## corundum-type Ti2O3 (R-3c), Fe substituting for Ti, 1 in 16
r²SCAN results
energy of substitution: 3.20 eV

## orthorhombic cadmium diphosphide (CdP2) (Pna21, no. 33), Br_P (site 2 of 2), site fraction 1/16
GGA-PBEsol results
energy of substitution: 0.30 eV

## four-layer hexagonal barium ruthenate, Cs_Ba (site 1 of 2), site fraction 1/8
r²SCAN results
remark: doubtful: two programs disagree under PBEsol
energy of substitution: 3.76 eV

## Mg2Mo3O8 (P63mc), Bi substituting for Mo, 1 in 6
GGA-PBEsol results
remark: doubtful: the reference from which the result counts may be unsound
energy of substitution: 4.97 eV

## tetragonal RhCu2Al3 (P4/mmm, no. 123), Si_Al (next to 6 Al, 4 Cu and 4 Rh), site fraction 1/12
vdW-DF-cx results
remark: doubtful: it includes the strain energy of another functional's geometry
energy of substitution: 0.86 eV

## trigonal Ti6N (P-31m, no. 162), O_N, site fraction 1/4
N12 results
remark: doubtful: it includes the strain energy of another functional's geometry
energy of substitution: -2.05 eV

## tetragonal Sr2MnS2F2 (P-4m2, no. 115), In_Mn, site fraction 1/4
LDA results
remark: doubtful: it includes the strain energy of another functional's geometry
energy of substitution: 0.51 eV

## In2TiF6 (C2/m), Cl substituting for F (site 1 of 2), 1 in 18
HSE results
remark: doubtful: it includes the strain energy of another functional's geometry
energy of substitution: 2.39 eV

## orthorhombic CaSn2O4 (Imma, no. 74), Ge_Sn (6-fold site), site fraction 1/8
SevenNet-0 (machine-learned potential) results
energy of substitution: 0.13 eV

## tetragonal CoPtNiAl3 (P4/mmm, no. 123), Li_Ni, site fraction 1/8
SevenNet-0 (machine-learned potential) results
energy of substitution: 0.59 eV

## Ti3Pd5 (P4/mmm), W substituting for Pd (next to 5 Pd and 5 Ti), 1 in 20
r²SCAN results
energy of substitution: 3.03 eV

## monoclinic copper (Cu) (C2/m, no. 12), Pd_Cu (site 1 of 2), site fraction 1/27
r²SCAN+rVV10 results
remark: doubtful: it includes the strain energy of another functional's geometry
energy of substitution: -0.35 eV

## rhombohedral Nb3WC4 (R-3m, no. 166), Mo_W, site fraction 1/4
HSE results
energy of substitution: -0.19 eV

## MgV2O4 (I41/amd), Bi substituting for Mg, 1 in 4
BEEF-vdW results
remark: not the ground state; doubtful: it includes the strain energy of another functional's geometry
energy of substitution: 5.30 eV

## cubic palladium diselenide, Ta_Pd, site fraction 1/8
SG4 results
remark: doubtful
energy of substitution: -0.33 eV

## A15 V3Au, Al_Au, site fraction 1/8
MACE-MPA-0 (machine-learned potential) results
energy of substitution: -0.72 eV

## triclinic Ba2Mg2Ga (P-1, no. 2), Al_Ga, site fraction 1/6
GGA-PBEsol results
energy of substitution: 0.49 eV

## chalcopyrite zinc tin arsenide (I-42d, no. 122), Rh_Zn, site fraction 1/8
r²SCAN+D3(BJ) results
remark: doubtful
energy of substitution: 1.18 eV

## tetragonal Ti2FeCoSb2 (P-4m2, no. 115), Nb_Ti, site fraction 1/8
PET-OMat-S (machine-learned potential) results
energy of substitution: 0.14 eV

## hexagonal Bi2Ge3O9 (P63/m, no. 176), Se_Ge, site fraction 1/6
HSE results
energy of substitution: 4.32 eV

## YInV2O8 (I-4m2), Sn substituting for V (site 2 of 2), 1 in 6
r²SCAN+D3(BJ)-ATM results
energy of substitution: 6.91 eV

## CuNO3 (R-3c), Ag substituting for Cu, 1 in 8
MS1 results
remark: doubtful: it includes the strain energy of another functional's geometry
energy of substitution: 0.06 eV

## trigonal Ta2Mo2CN (P-3m1, no. 164), O_C, site fraction 1/4
HSE results
energy of substitution: -0.43 eV

## YB (R-3m), Ga substituting for B, 1 in 14
r²SCAN results
energy of substitution: 0.60 eV